Formula; Symmetry; System; Functional; Remark; Result
baddeleyite-type HfO₂; -; substitutional P on the O site, on the O site with 4 Hf neighbours at a mean 2.20 Å, net spin 1 μB at charge +4 and 0 μB at charge +3; HSE06; "it has rearranged away from the named sites; one charge is never the lowest (negative U); such energies were too low in their lab check"; "vertical photoluminescence energy for electron capture at charge +4 3.04 eV; E_abs for electron photoemission to the conduction band from q = +3 (vertical) 4.95 eV"
baddeleyite (ZrO₂); -; substitutional W on the Zr site, net spin 0 μB at charge +2 and 1 μB at charge +1; DD-r2SCAN; such values missed their lab check; "vertical photoluminescence energy for electron capture at charge +2 1.82 eV; E_abs for electron photoemission to the conduction band from q = +1 (vertical) 3.70 eV"
GaN; -; Sc–vacancy defect pair (Sc_Ga–v_N), net spin 1 μB at charge +2 and 0 μB at charge +1; r²SCAN; "one charge would lose its carrier to a band; such energies were too low in their lab check"; "vertical photoluminescence energy for electron capture at charge +2 1.69 eV; Franck-Condon photoionization energy for hole release from charge +2 0.67 eV"
4H-SiC; -; Au interstitial, net spin 1 μB at charge +2 and 0 μB at charge +1, in a metastable form at charge +1; r²SCAN; such energies were too low in their lab check; "vertical photoluminescence energy for electron capture at charge +2 2.11 eV; Franck-Condon photoionization energy for hole release from charge +2 0.49 eV"
β-Ga₂O₃; C2/m; N interstitial, net spin 1 μB at charge 0 and 0 μB at charge -1, in a metastable form at charge -1; DD-r2SCAN; "the host also self-traps holes; such values missed their lab check"; E_em^vert (h⁺ capture, initial q = -1) 3.16 eV
α-quartz SiO₂; P3₂21; substitutional P on the O site, net spin 2 μB at charge +1 and 1 μB at charge 0; r²SCAN; "the spin is unsure; such energies were too low in their lab check"; "vertical photoluminescence energy for electron capture at charge +1 3.93 eV; E_abs for electron photoemission to the conduction band from q = 0 (vertical) 6.28 eV; E_em^vert (h⁺ capture, initial q = 0) 0.33 eV; Franck-Condon photoionization energy for hole release from charge +1 2.68 eV"
β-Si₃N₄; P6₃/m; substitutional Cr on the Si site, net spin 2 μB at charge 0 and 3 μB at charge -1; HISS; such values missed their lab check; "vertical photoluminescence energy for electron capture at charge 0 2.98 eV; E_abs for electron photoemission to the conduction band from q = -1 (vertical) 4.91 eV; E_em^vert (h⁺ capture, initial q = -1) 1.71 eV; Franck-Condon photoionization energy for hole release from charge 0 3.65 eV"
Si; -; substitutional Co impurity, net spin 2 μB at charge -1 and 3 μB at charge -2; DD-r2SCAN; such values missed their lab check; "vertical photoluminescence energy for electron capture at charge -1 0.06 eV; E_abs for electron photoemission to the conduction band from q = -2 (vertical) 0.30 eV; E_em^vert (h⁺ capture, initial q = -2) 0.85 eV; Franck-Condon photoionization energy for hole release from charge -1 1.09 eV"
hafnon (HfSiO₄); -; missing O atom, net spin 1 μB at charge +1 and 0 μB at charge 0; HSE06; "one charge is never the lowest (negative U); such energies were too low in their lab check"; "vertical photoluminescence energy for electron capture at charge +1 2.72 eV; E_abs for electron photoemission to the conduction band from q = 0 (vertical) 5.65 eV; E_em^vert (h⁺ capture, initial q = 0) 1.60 eV; Franck-Condon photoionization energy for hole release from charge +1 4.52 eV"